Computed values

Zr6Pt7Al16 (space group Fm-3m) by r2SCAN meta-GGA => compression modulus 159 GPa
AlInSb$_{2}$ (space group P$\bar{4}$m2) by r2SCAN+rVV10 => compression modulus 52 GPa
CV$_{6}$Zn$_{2}$ (space group P$\bar{6}$2m) by r2SCAN meta-GGA => compression modulus 177 GPa
CoGe$_{2}$LaMn (space group I$\bar{4}$m2) by r2SCAN meta-GGA => compression modulus 91 GPa
CrFe$_{2}$Mn$_{5}$ (space group I4/mmm) by r2SCAN meta-GGA => compression modulus 108 GPa
Mn$_{3}$RhTi$_{4}$ (space group Pmmm) by r2SCAN meta-GGA => compression modulus 130 GPa
CuMg(SO4)2 (space group P21/c) by r2SCAN meta-GGA => compression modulus 66 GPa
I-copper tungsten sulfide (space group I$\bar{4}$2m) by r2SCAN+rVV10 => compression modulus 32 GPa
CuErS$_{3}$Sr (space group Cmcm) by r2SCAN meta-GGA => compression modulus 62 GPa
Au$_{2}$Be (space group I4/mmm) by r2SCAN meta-GGA => compression modulus 152 GPa
Au$_{3}$In$_{8}$Sr$_{3}$ (space group C2/m) by r2SCAN meta-GGA => compression modulus 54 GPa
AlCo$_{2}$La$_{2}$ (space group C2/c) by r2SCAN meta-GGA => compression modulus 61 GPa
Na2BaMg(PO4)2 (space group P-3m1) by r2SCAN meta-GGA => compression modulus 90 GPa
CuP2 (space group P21/c) by r2SCAN meta-GGA => compression modulus 99 GPa
C$_{12}$H$_{16}$BN$_{6}$NaS$_{3}$ (space group P$\bar{1}$) by r2SCAN+rVV10 => compression modulus 13 GPa
RbBi2Br7 (space group P-1) by r2SCAN+rVV10 => compression modulus 16 GPa
AsBa$_{6}$Rh$_{2}$ (space group C2/m) by r2SCAN+rVV10 => compression modulus 26 GPa
LaYZn2Ga2 (space group P3m1) by r2SCAN meta-GGA => compression modulus 73 GPa
O$_{4}$PtRu (space group P2$_{1}$/c) by r2SCAN meta-GGA => compression modulus 262 GPa
ferrous selenate (space group Cmcm) by r2SCAN+U => compression modulus 66 GPa
BPt$_{4}$Si (space group C2/m) by r2SCAN meta-GGA => compression modulus 241 GPa
La$_{6}$PdRh$_{2}$Ru (space group R3) by r2SCAN meta-GGA => compression modulus 47 GPa
alpha-CuMoO4 (space group P-1) by r2SCAN meta-GGA => compression modulus 56 GPa [measured: CuMoO4 (α, P-1): bulk modulus 67 GPa (powder, second-order Birch-Murnaghan fit, B0' fixed at 4, high-pressure XRD)]
BaSrPdZn (space group R3m) by r2SCAN+rVV10 => compression modulus 24 GPa